compound; space group; method; interband contribution to ε2 at 3 eV; interband contribution to ε2 at 5 eV
ErS2 (erbium sulfide); P4/nmm, no. 129; DFT (r2SCAN); 1.2; 8.0